HSE06 + Boltzmann transport with a constant relaxation time predicts that BLaNNi [P4/nmm, no. 129] (r²SCAN geometry) (remark: the same calculation in r2SCAN missed its lab check on Hall coefficients for a constant mean free path) has an ordinary RH (B ∥ a, B → 0, 295 K) of -1.73 ×10⁻¹⁰ m³/C, a RH (ordinary, B → 0, B ∥ c, T = 295 K, negative if electron-like) of -0.763 ×10⁻¹⁰ m³/C and a 295 K ordinary Hall coeff. (low field, avg. over directions, − for electrons, + for holes) of -1.41 ×10⁻¹⁰ m³/C.
PBE0-D3(BJ) on r2SCAN+rVV10 geometries gives one CO2 molecule in bond-switch-generated a-SiO2 of normal density (bottleneck of one cell, ring = 7 Si + 7 O, d(bottleneck center–nearest atom) = 2.04 Å in the unperturbed host, guest–host d_min = 2.38 Å for C···O) (remark: not checked against measurements; the glass is a bond-switching model) a permeation activation energy EP (maximum along the most favorable pathway through the glass, measured from the free gas) of 1.08 eV and an energy barrier for diffusion along the easiest path through the glass (highest point minus lowest-energy site) of 1.47 eV.
RPBE on r2SCAN geometries gives Co migration by the interstitial mechanism in TiB2 [P6/mmm] (remark: not checked against measurements) a barrier to migration parallel to the (001) plane of 0.23 eV and a migration barrier in all three dimensions of 1.71 eV.
LAK on r2SCAN geometries gives an O atom (bonded to 1 In, 1 Ga and 2 Zn at 1.93 to 2.15 Å) in amorphous mixed oxide of indium, gallium and zinc in the atomic proportions 2:2:1 (defect-free quenched configuration #5) (remark: such values missed their lab check; a learned potential made the glass) a ¹⁷O NMR quadrupolar coupling parameter C_Q of -1.55 MHz.
r2SCAN predicts that an H atom (neighbours Ga at 1.67 Å (which has 4 O), In at 2.03 Å (5 O); nearest O at 2.49 and 2.50 Å) at an O vacancy holding two H (charge 0; as two H on metals; the missing O was bonded to 2 In, 1 Ga and 1 Zn; nearest metals Ga at 2.1 Å, In at 2.2 Å, Zn at 2.3 Å, In at 2.5 Å and Zn at 3.2 Å) in amorphous InGaZnO4 (remark: such values missed their lab check, which had only other elements; a learned potential made the glass) has a ²H quadrupolar coupling constant (C_Q) of 0.049 MHz and an EFG asymmetry parameter η of 0.61.
HSE06 ΔSCF on r2SCAN geometries predicts that an O atom (neighbours Ga at 1.81 Å (which has 4 O), Ga at 1.84 Å (4 O), Ga at 1.90 Å (5 O)) in amorphous Ga-Zn-O with Ga:Zn = 2:1 (defect-free quenched configuration #1) (remark: not checked against measurements; a learned potential made the glass) has an O 1s BE shift vs. mean O BE of the defect-free film of 0.35 eV.
ωB97M-V//ωB97X-D3(BJ) gives the gas-phase ion-pair formation e⁻ + BBr3(SMe2) → BBr3⁻ + Me2S⁺ + e⁻ (remark: not checked against measurements) a thermochemical reaction threshold ΔE(0 K) of 8.60 eV.
ωB97M-V/C-PCM//B3LYP-D4 with no outer waters and a literature proton hydration energy gives the aqueous equilibrium [NiF(H2O)5]⁺ ⇌ [NiF(OH)(H2O)4] + H⁺ (remark: the same calculation in ωB97M-V/SMD missed its lab check) an acidity constant pK_a at 25 °C of 11.4.
r2SCAN molecular dynamics gives the recoil ejection of GeH2 from the surface of Si0.5Ge0.5(100)(2×1) with one H at each end of every dimer, after taking up 1.6 × 10¹⁴ HF/cm² (kick along the outward normal to the group GeH2 as a whole, which has 1 Ge-Ge and 1 Ge-Si bonds to the surface and whose Ge lies 1.34 Å below the highest atom, 1.22 nm² cell at 0 K, one trajectory after a recoil of 5.498 eV) a maximum slab-atom displacement d_max as the GeH2 clears the surface of 0.51 Å.
rev-vdW-DF2 gives MoOI2 adsorbed on Mo(321) (remark: a bond is so stretched that an adsorbate may be little more than its pieces; some starts fell apart, so it may be short-lived) a shortest adsorbate-surface Mo-Mo bond length of 2.43 Å, a shortest I–Mo bond length between adsorbate and surface of 2.84 Å, a shortest O–Mo bond length between adsorbate and surface of 2.02 Å, an adsorbate Mo–I bond length of 3.34 Å and an adsorbate Mo–O bond length of 2.05 Å.
HSE06 predicts that a nearest-neighbor H_{i}–O_{C} pair in 4H-CSi [P6_3mc, no. 186] (4H polytype, charge 0, spin 1/2, on the quasi-cubic site of C, about C1 symmetry, nucleus: Si with 4 C at 1.86 to 1.89 Å, 2.93 Å from the atom with the most spin) (remark: this charge is never the stable one) has a local spin population from Voronoi analysis of 0.029 electrons, a spin-up minus spin-down s occupation in the atom's PAW sphere of 0.002 electrons, an integrated p spin density inside the atomic PAW sphere of 0.005 electrons and a d-orbital spin population in the atom's PAW sphere of 0.005 electrons.
DD-RSH-CAM predicts that the point defect Ir_{Ga} in wurtzite GaN has a nearest-neighbour Ir–N distance, charge state +2 of 1.91 Å, a displacement of Ir from the lattice site in charge state +2 of 0.08 Å, a nearest-neighbour Ir–N distance, charge state +1 of 1.97 Å, a displacement of Ir from the lattice site in charge state +1 of 0.10 Å, a nearest-neighbour Ir–N distance, charge state 0 of 2.03 Å and a displacement of Ir from the lattice site in charge state 0 of 0.01 Å.
r2SCAN+rVV10//rev-vdW-DF2 gives SiH2F2* → SiH2F* + F* on W(110) (remark: the same calculation in rev-vdW-DF2 missed its lab check; it probably has a faster way to split) an ETS − EIS, with the adsorbed reactant as initial state of 0.42 eV and a TS energy vs. gas-phase reactant of -2.29 eV.
LAK on r2SCAN geometries predicts that a Zn atom (neighbours O at 1.91, 1.92, 2.01 and 2.02 Å; nearest metal Ga at 2.94 Å; 3.72 Å from the defect) at an O vacancy holding one H (charge 0; as H on metal; the missing O was bonded to 2 Ga and 2 Zn; nearest metals Ga at 1.8 Å, Ga at 1.8 Å, Zn at 2.3 Å, Zn at 2.3 Å and Zn at 3.5 Å) in amorphous Ga-Zn-O with Ga:Zn = 1:1 (remark: not checked against measurements; a learned potential made the glass; the isotropic part lacks core polarization; this form is never the stable one in HSE06) has an isotropic ⁶⁷Zn hyperfine coupling constant of 14.5 MHz, a smallest-magnitude ⁶⁷Zn A-tensor principal component of 13.4 MHz, a zinc-67 principal hyperfine parameter A of intermediate magnitude of 13.9 MHz and a principal value of A(⁶⁷Zn) with the largest magnitude of 16.2 MHz.
r2SCAN + SOC + Boltzmann transport gives GaLi2Pt [F-43m, no. 216] (remark: the same calculation in r2SCAN missed its lab check) a phonon contribution to the electrical resistivity at 295 K of 9.02 μΩ·cm, a phonon contribution to the electrical resistivity at 373 K of 11.7 μΩ·cm and a phonon contribution to the electrical resistivity at 673 K of 21.5 μΩ·cm.
RPBE on r2SCAN geometries predicts that substitutional Au on the Ru site in amorphous Ru50Ta50 (mean value over the sites sampled) (remark: not checked against measurements; a learned potential made the glass; only 2 sites gave a value) has a formation energy of the substitutional atom, bulk Au and Ru references of 0.56 eV.
HSE06//r2SCAN+rVV10 predicts that the reaction HF(g) → HF(surface, split or whole) on rearranged form of amorphous Al2O3 with OH, after adsorbing 1.8 HF per nm² (1.11 nm² cell) (remark: not checked against measurements; a rebuilt layer, which a real surface needn't reach; one patch of a glass that a learned potential made) has an integral reaction energy at this coverage, averaged from zero coverage of -1.44 eV and an average ΔE of reaction over the coverage range from 0.9 per nm² to the present coverage of -1.12 eV.
r2SCAN on r2SCAN+rVV10 geometries predicts that reacted trisilylamine (split into H3NSi3 (on Rh) and 6 × H (on Rh)) on bare Rh(111) surface (adsorbed at a surface density of 1.01 × 10¹⁴ per cm²) (remark: other products may be lower) has a work function after adsorption of 4.83 eV.
r2SCAN+rVV10 with HSE06 band edges predicts that the point defect B_{i} in zinc blende InP [F-43m, no. 216] (Δμi = 0 for all elements, relative to the elemental phases) (remark: a lower state may be missing; not checked against measurements) has a defect formation energy at mid-gap of 3.35 eV and a stable charge state q at midgap EF of 1 e.
dielectric-dependent range-separated hybrid r2SCAN gives isolated sodium adatom on an unsupported 2H-MoSe2 monolayer (remark: depends on the cell's size; such values missed their lab check) a trap level Et − Ev (1+/0) of 1.75 eV, a trap depth Ec − Et (1+/0) of 0.69 eV and an ε(+1/0) − E_vac of -4.24 eV.
B2GP-PLYP-D3(BJ)//ωB97X-D3(BJ) gives the gas-phase ion-pair formation e⁻ + SnOI → SnO⁺ + I⁻ + e⁻ (remark: not checked against measurements) a thermochemical reaction threshold ΔE(0 K) of 7.42 eV.
r2SCAN-D4//ωB97X-D3(BJ) predicts that the gas-phase dipolar dissociation e⁻ + Rh(CO)(PF3) → Rh(PF3)⁻ + CO⁺ + e⁻ (remark: not checked against measurements) has a thermochemical reaction threshold ΔE(0 K) of 14.27 eV.
PBEsol gives zincblende ZnO with 50% Be cation substitution (fully relaxed, single Zn24Be24O48 SQS) (remark: not checked against measurements) a ΔE relative to wurtzite of -16.1 meV per formula unit.
r2SCAN+rVV10 predicts that w-Al0.75Sc0.25N:(Hf,C) with Hf substituting 2.08% of cations and C substituting 2.08% of anions (zero stress, single Al35Sc12HfCN47 SQS, monodomain state) (remark: not checked against measurements) has a second-order elastic constant C11 of 328 GPa, a second-order elastic constant C12 of 151 GPa, a second-order elastic constant C13 of 130 GPa, a second-order elastic constant C33 of 235 GPa and a second-order elastic constant C44 of 106 GPa.